Calculated properties

Task: estimate the r²SCANh result for Ag₁₈ScIn₈Al₉O₃₆ in P-3m1, no. 164.
Answer: magnetic moment 0.0 μB per atom

Task: estimate the DFT (r2SCAN) result for Ti5TaC6 in C2/m.
Answer: magnetic moment 0.0 μB per atom

Q: What does DFT (r2SCAN) give for Na₆Si₂Se₇ in C2/c, no. 15?
A: The magnetic moment is 0.0 μB per atom.

Q: What does DFT (LDA) give for rutile GeO₂ in P4₂/mnm, no. 136?
A: The magnetic moment is 0.0 μB per atom.

Task: estimate the DFT (r2SCAN) result for Ti₃B₃N in Cmcm, no. 63.
Answer: magnetic moment 0.0 μB per atom

Task: estimate the r²SCAN+rVV10 result for Ca₆N₂Te₃ in R-3c, no. 167.
Answer: magnetic moment 0.0 μB per atom

Task: estimate the DFT (r2SCAN) result for La(CN₂)F in Cmcm, no. 63.
Answer: magnetic moment 0.0 μB per atom

Task: estimate the DFT (r2SCAN) result for Fe₂Pd₆Cu in Fmmm, no. 69.
Answer: magnetic moment 1.0 μB per atom

Task: estimate the hybrid DFT (HSE06) result for Sr₄Zr₃TiO₁₂ in P-1, no. 2.
Answer: magnetic moment 0.0 μB per atom

Q: What does HSEsol give for Hf3ZrO8 in I-42m?
A: The magnetic moment is 0.0 μB per atom.

Q: What does HSE06+D3 give for Hg3ZnTe4 in I-42m?
A: The magnetic moment is 0.0 μB per atom.

Task: estimate the r²SCAN+rVV10 result for ZnInGeAs₃ in I-42d, no. 122.
Answer: magnetic moment 0.0 μB per atom

Q: What does DFT (r2SCAN) give for PuCuAl in Imma, no. 74?
A: The magnetic moment is 0.0 μB per atom.

Task: estimate the DFT (r2SCAN) result for Gd(OH)₂Cl in P2₁/m, no. 11.
Answer: magnetic moment 0.0 μB per atom

Task: estimate the DFT (r2SCAN) result for BaPdGe₃ in I4mm, no. 107.
Answer: magnetic moment 0.0 μB per atom

Task: estimate the r²SCAN+rVV10 result for Sc₂Zn₃Al₃ in Pmmm, no. 47.
Answer: magnetic moment 0.0 μB per atom